DFT results

Within WC, MgPb3Se4 in P-43m is found to have a computed bandgap energy of 0.71 eV.
MgHg2S3 in Cc was studied in DD-PBE0, where its strong-absorption onset (α = 10 μm⁻¹) equals 2.757 eV, its R(589 nm) equals 20.50 %, its refractive index at a wavelength of 589 nm equals 2.620, its k (589 nm) equals 0.277, its refractive index at a wavelength of 193 nm equals 2.451 and its k (193 nm) equals 1.008.
Within GGA-PBEsol, strontium silicofluoride in #148 (constrained to the SrGeF$_6$ lattice) is found to have a computed bandgap energy of 7.34 eV.
Y$_3$Rh$_2$AuIn$_3$ in #189 was studied in PET-OMAD-S (machine-learned potential), where its mean atomic volume equals 21.1 Å³/atom.
Zr$_6$C$_2$N in #162 was studied in SevenNet-0 (machine-learned potential), where its lowest zone-center optical phonon frequency (negative if imaginary) equals 146.0 cm^-1.
Within GGA-PBEsol, InAsS$_2$ in #166 is found to have a lowest zone-center optical phonon frequency (negative if imaginary) of -122.6 cm^-1.
C2N4O4S3 in C2/c (-3% biaxial strain in the (001) plane, other dimensions held) was studied in LDA, where its conduction-band effective mass equals 2.92 mₑ.
CaCu4Sb12 in Im-3 was studied in PET-OMat-S (machine-learned potential), where its heat of formation equals -0.02 eV/atom.
Within r2SCAN+rVV10, MoTi2Se3Te3 in P3m1 is found to have a heat of formation of -0.83 eV/atom.
Within r2SCAN+rVV10, Tl$_2$PBi in #122 (remark: doubtful: it includes the strain energy of another functional's geometry) is found to have a heat of formation of 0.22 eV/atom.
Within r²SCAN, Sc$_2$PSe in #59 is found to have a bulk modulus B of 93 GPa.
Within r2SCAN+rVV10, Fe2Pt2PdMn2Ni in C2/m is found to have a mean atomic volume of 13.8 Å³/atom.